Computed values

hexagonal Cu<sub>2</sub>Zn<sub>4</sub>GeSi (P-6m2) by HSE06 => ΔE<sub>f</sub> 0.2 eV atom⁻¹
hexagonal TiAs (P-6m2) by LDA => DOS near E<sub>F</sub> (about ±0.2 eV) 0.978 states/eV per atom, mean carrier speed at the Fermi energy 2.331 10⁵ m/s, spin polarization near the Fermi level -11.35 %, max. atomic spin moment m<sub>s</sub> 0.650 Bohr magnetons
tetragonal Cs<sub>2</sub>NbO<sub>3</sub>F (I4mm) by LDA (remark: doubtful: it includes the strain energy of another functional's geometry) => ΔE<sub>f</sub> -2.8 eV atom⁻¹
NiCu2Ag (P2/m) by EAM (force field) => V/N 13 Å³/atom
ScTaO4 (I-4m2), -2.25% uniaxial strain along [001], other dimensions held by r2SCAN (remark: without LO-TO splitting) => maximum zone-center phonon frequency (no LO-TO splitting) 699 cm-1
rhombohedral InSc<sub>3</sub>SeTe<sub>5</sub> (R3m) by sX-LDA => calculated band gap E<sub>g</sub> 0.6 eV
delafossite AgAlO2 (R-3m), -0.8% biaxial strain in the (0001) plane by r2SCAN0 => calculated direct gap E<sub>g</sub>,dir 5.228 eV
orthorhombic Sc<sub>2</sub>Zr<sub>2</sub>SiGe<sub>3</sub>As<sub>4</sub> (Fmm2) by LDA (remark: doubtful: it includes the strain energy of another functional's geometry) => ΔE<sub>f</sub> -0.7 eV atom⁻¹
orthorhombic Be<sub>2</sub>Cd<sub>2</sub>SeTe<sub>3</sub> (Fmm2) by PBEsol => K<sub>0</sub> 52 GPa
rhombohedral Ge<sub>3</sub>Si<sub>4</sub> (R-3m) by r2SCAN => V/N 21 Å³/atom
monoclinic Cu<sub>2</sub>CdSnSTe<sub>3</sub> (Cm), at a pressure of 0.5 GPa by HSE06 => calculated direct gap E<sub>g</sub>,dir 0.801 eV
orthorhombic Ba<sub>2</sub>GeSe<sub>4</sub> (Ama2), ε<sub>biax</sub> = -1.6% in the (001) plane by r2SCAN => static dielectric constant 11
tetragonal Sc<sub>2</sub>N (I4<sub>1</sub>/amd) by BEEF-vdW => ΔE<sub>f</sub> -1.2 eV atom⁻¹
cubic CaHe<sub>2</sub>HfF<sub>6</sub> (Fm-3m) by PET-MAD-S 1.6 (machine-learned potential) => ΔE<sub>f</sub> -3.3 eV atom⁻¹
tetragonal FeIr<sub>4</sub> (I4/m) by HSE06 (remark: not the ground state) => magnetic moment per atom 0.8 μB/atom
BaPt3Ag2 (P6/mmm) by rSCAN => DOS near E<sub>F</sub> (about ±0.2 eV) 0.299 states/eV per atom